The reaction Ru(tmm)(CO)3 → Ru(tmm)(CO)2* + CO (Ru(tmm)(CO)3 = tricarbonyl(trimethylenemethane)ruthenium) at a full inhibitor layer of bis(dimethylamino)dimethylsilane (bound by SiMe2(NMe2)2 + H* → SiC4H12N* + C2H7N; 2.0 per nm²) on β-Si3N4(0001) with 6.0 OH and 6.0 NH per nm² (1.50 nm² cell, gas at 10 Pa) was studied in transition-state theory on HSE06-D3(BJ)//r²SCAN+rVV10 (remark: not checked against measurements; from a constrained structure, not a true saddle; the slab has a lower form; with estimated vibrations), where its lg(k/s⁻¹) for the reaction starting from the adsorbed state, 250 °C equals -22.6.

the gas-phase reaction HfCl(OMe)3 → Hf(OMe)3 + Cl was studied in a collision-limit estimate on r²SCAN-D4//PBE0-D3(BJ) (remark: not checked against measurements), where its log10 of an upper bound on the high-pressure rate constant in s⁻¹ at 200 °C equals -38.0, its log10 of an upper bound on the high-pressure rate constant in s⁻¹ at 300 °C equals -28.1 and its log10 of an upper bound on the high-pressure rate constant in s⁻¹ at 400 °C equals -21.1.

Within r²SCAN+rVV10, the reaction Ru(C6H6)(chd) → Ru(C6H6)* + chd (Ru(C6H6)(chd) = (benzene)(1,3-cyclohexadiene)ruthenium) on Si(100)-(2×1) with H-Si-Si-H surface dimers (one H per dimer atom) (1.18 nm² cell) (remark: not checked against measurements) is found to have a net reaction energy with reactants and products at infinite separation of 0.23 eV.

Within ωB97M-V//ωB97X-D3(BJ), gas-phase ligand exchange between Ni(TMEDA)Cl$_2$ and SiH$_2$Cl$_2$ to give NiH(TMEDA)Cl and SiHCl$_3$ (tmeda: tetramethylethylenediamine) (remark: not checked against measurements; a ground state's spin is unsure) is found to have an enthalpy change of the reaction at 298 K of 73.6 kJ mol⁻¹, a ΔG$_r$ at 1 bar and 100 °C of 71.9 kJ mol⁻¹, a ΔG$_r$ at 1 bar and 200 °C of 71.2 kJ mol⁻¹, a ΔG$_r$ at 1 bar and 300 °C of 70.4 kJ mol⁻¹ and a ΔG$_r$ at 1 bar and 400 °C of 69.6 kJ mol⁻¹.

Interstitial H next to interstitial N in monoclinic HfO2 in P21/c (net spin 1 μB at charge -1 and 0 μB at charge -2, in a metastable form at charge -2) was studied in DD-r²SCAN (remark: one charge is never the lowest (negative U); the same atoms are lower as another defect), where its generalized coordinate change ΔQ, charge states -1/-2 equals 3.87 amu^½ Å and its peak atomic displacement for the -1/-2 charge-state pair equals 0.29 angstrom.

The etch step *Al + *OH + HF(g) → *Al-F + H2O(g) (HF turning OH into H2O) on AlN(0001) with every outermost Al singly capped (OH:H$_2$O = 3:1) (1.00 nm² cell) was studied in r²SCAN+rVV10 (remark: other bonds change too; the polar slab has an unscreened field; the surface is metastable, as it has a lower form), where its ΔZPE of activation from the adsorbed state equals 0.00 eV and its zero-point correction to the adsorption energy before reaction equals 0.09 eV.

Be on Ge's site in diamond-cubic Ge in Fd-3m was studied in DD-RSH-CAM, where its nearest-neighbour Be–Ge distance, charge state -2 equals 2.23 angstrom and its Be displacement from the ideal lattice site, charge state -2 equals 0.08 angstrom.

A surface Si atom (bonded to 2 O and C, and to I of the adsorbate; 1.8 Å below the adsorbate-free surface's top heavy atom) beside reacted HfI4 (split into HfI3 (on O) and I (on Si)) on a-SiO$_2$ (4.1 Si-CH$_3$/nm²) (coverage 0.69 per nm²) was studied in r²SCAN ΔSCF on r²SCAN+rVV10 geometries (remark: its lab check passed, but had no case like this; one small patch, and a learned potential made the glass; other products may be lower), where its binding energy E$_b$ of the silicon 2p3/2 level with respect to the vacuum level of the surface without adsorbates (calibrated to one measured line) equals 107.18 eV, its silicon 2p3/2 core-electron binding energy shift (ΔCEBE) from the same level in the substrate equals -0.91 eV, its initial-state Si 2p3/2 chemical shift referenced to the substrate signal equals -0.29 eV and its Si 2p3/2 final-state shift vs. the substrate line equals -0.62 eV.

Within r²SCAN+rVV10, a shorted capacitor of wurtzite AlN (0001) between Al-ended CoAl(001) electrodes (8 cation planes thick, CsCl-type CoAl strained to fit the film, abrupt single-domain model, planes counted from the interface that the polarization points away from) (remark: not checked against measurements) is found to have a N(E$_F$) in cation plane 1 of 0.0015 per eV per cation, a N(E$_F$) in cation plane 2 of 0.00014 per eV per cation, a N(E$_F$) in cation plane 3 of 1.5e-05 per eV per cation, a N(E$_F$) in cation plane 4 of 3.1e-06 per eV per cation, a N(E$_F$) in cation plane 5 of 3.3e-05 per eV per cation and a N(E$_F$) in cation plane 6 of 0.00024 per eV per cation.

gaseous NbCl5(PH3)⁻ (doublet, anion of: pentachloro(phosphine)niobium) was studied in ωB97X-D3(BJ), where its Nb Hirshfeld charge equals 0.49 e, its least positive chlorine partial atomic charge (Hirshfeld) equals -0.36 e, its most positive Cl net atomic charge by Hirshfeld partitioning equals -0.28 e, its net Hirshfeld charge of the phosphine fragment equals 0.11 e, its Hirshfeld N$_α$ − N$_β$ for the Nb atom equals 0.77 and its lowest Hirshfeld spin population on a single Cl atom equals 0.00.

Within harmonic transition-state theory on r²SCAN+rVV10//rev-vdW-DF2, surface decomposition of CH$_2$N* to HCN* + H* on the Al termination of θ-CuAl$_2$(001) (remark: the same calculation in rev-vdW-DF2 missed its lab check on barriers; the surface itself rearranges) is found to have a log10(k$_f$/s⁻¹) at 200 °C of -0.1, a log10(k$_f$/s⁻¹) at 300 °C of 2.3, a log10(k$_f$/s⁻¹) at 400 °C of 3.9 and a log10 k$_b$ (s⁻¹ per site, unit coverages) at 300 °C of 10.9.

Within B2GP-PLYP-D3(BJ)//ωB97X-D3(BJ), gaseous AuCl(CNMe) (name: chloro(methyl isocyanide)gold) (remark: not checked against measurements) is found to have a vertical IP of 9.35 eV, an IE_ad of 9.32 eV, an EA (adiabatic) of 0.50 eV and an anion vertical electron detachment energy (VEDE) of 1.86 eV.

2H-stacked WS$_2$ (P63/mmc) in which tantalum substitutes for 3.12% of the tungsten atoms (impurity density 5.7×10²⁰ cm⁻³) (bulk layered crystal, periodic array of neutral dopants, at the undoped r2SCAN+rVV10 lattice, no spin-orbit coupling) was studied in LAK on r²SCAN+rVV10 geometries (remark: not checked against measurements), where its energy of the conduction valley at 0.25 of the way from K to H relative to the band edge (undoped host) equals 0.163 eV and its change on doping in the energy of the conduction valley at 0.25 of the way from K to H relative to the band edge equals 0.014 eV.

Within ωB97X-D3(BJ), the gas-phase reaction of Rh(CH$_2$CHCH$_2$)(CO) with CH$_3$CH$_2$I giving the oxidative-addition product Rh(CH$_2$CHCH$_2$)(C$_2$H$_5$)I(CO) is found to have an atomic charge of Rh in the first reactant from Hirshfeld population analysis of 0.19 e, a d(C–I) of the reacting bond in the second reactant of 2.13 angstrom, a MBO of the reacting C–I bond in reactant 2 of 1.03 and a Hirshfeld charge of the reacting C atom in the second reactant of -0.08 e.

Within transition-state theory on r²SCAN+rVV10 (no better than guessing on published processes), the initial uptake of bis(cyclopentadienyl)cobalt after the inhibitor (dimethylamino)trimethylsilane (100 Pa; a full layer wherever it stays) on pristine Cu(111) against a methylated amorphous SiO$_2$ model of SiOCH bearing 2.8 Si-CH$_3$ and 1.4 OH groups per nm² (precursor at 10 Pa) (remark: this method missed its lab check on sticking probabilities; first steps on ideal surfaces, not a film's selectivity; one patch of a glass that a learned potential made; the slab may have a lower form; this approach missed its lab check on selectivity; uptake on Cu(111) may be too high) is found to have a log10 of the uptake selectivity for Cu(111) over SiOCH (ratio of rates) at 150 °C of 14.4, a log10 of the uptake selectivity for Cu(111) over SiOCH (ratio of rates) at 250 °C of 11.3 and a log10 of the uptake selectivity for Cu(111) over SiOCH (ratio of rates) at 350 °C of 9.3.

dissociative electron capture by gaseous CClBr to give CCl + Br⁻ was studied in CCSD(T)//ωB97X-D3(BJ) (remark: not checked against measurements), where its thermochemical threshold at 0 K equals -0.68 eV.

the aqueous conversion of [TiOF3(OH)]²⁻ (distorted square pyramidal, singlet) to [TiF3(OH)3]²⁻ (octahedral, singlet) (balanced by liquid water) was studied in LC-ωPBE-D3(BJ)/SMD//B3LYP-D4 with no outer waters (remark: not checked against measurements), where its ΔG° at 25 °C equals 27.4 kJ mol⁻¹.

Within r²SCAN+rVV10, a freestanding (110)-oriented tetragonal Hf$_{0.5}$Zr$_{0.5}$O$_2$ (P42/nmc) thin film with a thickness of 2 cation layers (indexed on a 3.6 × 3.6 × 5.2 Å cell, Hf and Zr in alternate planes, bare, held to its symmetry) (remark: not checked against measurements; keeps its phase only while its symmetry is held; the k-mesh can miss a band edge) is found to have a bulk-referenced electron affinity (average of the two surfaces) of 3.93 eV.

The reaction Si-OH + HF → Si-F + H2O of one molecule with one Si-OH bond in amorphous SiO$_2$ with one OH group per six Si atoms (Si$_{36}$O$_{75}$H$_6$ model) (at one 1.62 Å bond picked for a low transition state, with the attacked Si bonded to 4 O, and the leaving O to 1 H and 1 Si at an angle of 122° to the bond) was studied in r²SCAN+rVV10 (remark: this method missed its lab check on reaction energies; the glass is a bond-switching model; counted from a lower form of the glass), where its energy change on reaction (starting from the free gas and the empty glass, by-product lost to the gas phase, negative if energetically favoured) equals -0.26 eV.

Within r²SCAN, an O atom (bonded to 2 In, 1 Ga and 1 Zn; 2.80 Å from the defect) at interstitial H (charge -1; as a hydroxyl; nearest metals Ga at 2.5 Å, Ga at 2.7 Å, In at 2.7 Å, Zn at 2.7 Å and Ga at 2.8 Å) in amorphous-phase InGaZnO$_4$ (remark: such values missed their lab check; a learned potential made the glass; it may ionize in a larger cell; metals trap two of the electrons, and in HSE06 such forms are almost never as stable as charge +1; includes a lasting rearrangement of the glass) is found to have a ¹⁷O quadrupolar coupling constant C_Q of -2.00 MHz and an asymmetry parameter of the nuclear quadrupole interaction of 0.51.

the aqueous cleavage of the Al-O bond of [Al(OH)3-OSi(OH)3]⁻ (a cluster model of a silicate of Al) by acid hydrolysis with H3O⁺ (3 further explicit waters, etchant at 1 mol/L, hydrolysis) was studied in ωB97M-V/SMD//B3LYP-D4 (remark: this method missed its lab check; the change with temperature is unreliable; the metal has fewer neighbors than in many solids, so may react far more easily than its film; the metal may hold too few waters; ωB97M-V's barriers on metals are below measured ones; forms with a further bridge, which can be much lower, were left out), where its activation free energy at 80 °C (largest rise from the reactants or any earlier minimum) equals 43.6 kJ mol⁻¹, its lg(k/s⁻¹) per bond from Eyring theory at 80 °C and c(etchant) = 1 mol/L equals 6.4, its activation free energy at 160 °C (largest rise from the reactants or any earlier minimum) equals 53.0 kJ mol⁻¹ and its lg(k/s⁻¹) per bond from Eyring theory at 160 °C and c(etchant) = 1 mol/L equals 6.6.

CH$_3$C(C)C* → CH$_3$CC* + C* on Rh(111) was studied in harmonic transition-state theory on r²SCAN+rVV10//rev-vdW-DF2 (remark: the same calculation in rev-vdW-DF2 missed its lab check on barriers; the slab's lower magnetic state isn't used), where its log10(k$_f$/s⁻¹) at 200 °C equals 2.7, its log10(k$_f$/s⁻¹) at 300 °C equals 4.7, its log10(k$_f$/s⁻¹) at 400 °C equals 6.0 and its log10 k$_b$ (s⁻¹ per site, unit coverages) at 300 °C equals 2.7.

Within B3LYP-D4/C-PCM, the first transition state in the aqueous cleavage of the Si-Ge bond of Si(GeH3)(OH)2-GeH3 (a cluster model of SiGe) by HF with acetic acid (3 further explicit waters, etchant at 1 mol/L, its parts already together, associative path; at this point: Si-F forms and H transfer) is found to have a silicon–germanium separation along the bond to the leaving group of 2.383 angstrom, an absolute value of the imaginary frequency of 91 cm^-1, an internuclear distance of the nascent Si–F bond of 2.297 angstrom and an entering group–reaction centre–leaving group angle of 79 °.

Within ωB97M-V//ωB97X-D3(BJ), the gas-phase dissociation PhEt⁺ → C8H9 (SMILES C[CH]c1ccccc1) + H⁺ (parent molecule: ethylbenzene) (remark: not checked against measurements) is found to have a reaction energy for dissociation at 0 K of 8.59 eV.

the reaction cyclo[CCCHCHCHCH]* → CCHCHCHCHC* on Si-terminated TiSi(210) (axes b < c < a) was studied in r²SCAN+rVV10//rev-vdW-DF2 (remark: the same calculation in rev-vdW-DF2 missed its lab check), where its forward activation barrier from the adsorbed reactant equals 1.18 eV.

aqueous complex formation ([Pd(H$_2$O)$_4$]^2+ + C$_2$H$_7$NO = [Pd(C$_2$H$_7$NO)(H$_2$O)$_2$]^2+ + 2 H$_2$O) (ligand, in any protonation state: ethanolamine) was studied in PBE0-D3(BJ)/SMD//B3LYP-D4 with 12 explicit outer waters (remark: the same calculation in ωB97M-V/SMD missed its lab check; the method's mean absolute error on like measurements is 2.2 log units; a structure keeps a stray imaginary mode), where its log10 of the complex formation constant at 25 °C equals 11.6.

Within optB88-vdW//rev-vdW-DF2, the reaction SiCl3F* → SiCl3* + F* on Si-terminated TaSi2(10-12) (remark: the same calculation in rev-vdW-DF2 missed its lab check; the saddle is mainly another motion than the bond's breaking) is found to have a forward activation barrier from the adsorbed reactant of 0.66 eV and an apparent activation energy relative to the gas-phase reactant of 0.16 eV.

The reaction O-H* + MoO2Cl2 → O-MoO2Cl* + HCl at a full inhibitor layer of aniline (bound by aniline + OH* → C6H6N* + H2O; 4.5 per nm²), less one molecule per cell, on amorphous Al$_2$O$_3$ with 7.2 OH/nm² (1.11 nm² cell, gas at 10 Pa) was studied in transition-state theory on optB88-vdW//r²SCAN+rVV10 (remark: not checked against measurements; from a constrained structure, not a true saddle; one patch of a glass that a learned potential made; the slab has a lower form; with estimated vibrations), where its Arrhenius activation energy referenced to the adsorbed state at 400 °C equals 0.62 eV, its lg(k/s⁻¹) for the reaction starting from the adsorbed state, 400 °C equals 8.5 and its log10 of the reaction probability at 400 °C equals -4.6.

An H atom (of a hydroxyl; nearest O at 0.974 and 2.15 Å; its O has Ga at 1.92 Å (which has 4 O), Ga at 2.17 Å (4 O)) at interstitial H (charge -1; as a hydroxyl; nearest metals Ga at 2.3 Å, Zn at 2.4 Å, Ga at 2.5 Å, Ga at 2.6 Å and Ga at 2.7 Å) in amorphous Ga-Zn mixed oxide with a molar Ga-to-Zn ratio of 5:1 was studied in LAK on r²SCAN geometries (remark: such values missed their lab check, which had only other elements; a learned potential made the glass; metals trap two of the electrons, and in HSE06 such forms are almost never as stable as charge +1; includes a lasting rearrangement of the glass), where its C_Q(²H) equals 0.271 MHz and its asymmetry parameter of the nuclear quadrupole interaction equals 0.06.

cubic Al$_3$Zr was studied in GGA-PBEsol (remark: not checked against measurements), where its ballistic-limit conductance per cross-sectional area, current crossing the (001) plane equals 0.791 ×10¹⁵ S/m², its ballistic-limit conductance per cross-sectional area, current crossing the (110) plane equals 0.788 ×10¹⁵ S/m², its ballistic-limit conductance per cross-sectional area, current crossing the (111) plane equals 0.782 ×10¹⁵ S/m² and its direction-averaged specific Sharvin conductance equals 0.791 ×10¹⁵ S/m².

the precursor complex for the gas-phase PtCl₂(CO)₂ + SiF₂ → Pt(SiClF₂)Cl(CO)₂ insertion (spin-zero state) was studied in PBE0-D3(BJ)//ωB97X-D3(BJ) (remark: not checked against measurements), where its H − H(separated reactants) at 298 K equals -30.4 kJ mol⁻¹.

An O atom (neighbours Zn at 2.00 Å (which has 4 O), Zn at 2.07 Å (4 O), In at 2.09 Å (5 O), In at 2.19 Å (6 O); 3.06 Å from the defect) at an O vacancy (charge +1; the missing O was bonded to 1 In, 1 Ga and 1 Zn; nearest metals In at 1.9 Å, Zn at 2.2 Å, Ga at 2.8 Å, Zn at 3.1 Å and Zn at 3.3 Å) in amorphous 1:1:4 indium-gallium-zinc oxide was studied in HSE06 on r²SCAN geometries (remark: not checked against measurements; a learned potential made the glass; it may ionize in a larger cell; this form is never the stable one in HSE06), where its isotropic ¹⁷O hyperfine constant a$_{iso}$ equals -68.1 MHz, its smallest-magnitude principal component of the oxygen-17 hyperfine interaction equals -58.2 MHz, its principal value of A(¹⁷O) with the second-largest magnitude equals -58.5 MHz and its ¹⁷O hyperfine tensor eigenvalue of greatest magnitude equals -87.6 MHz.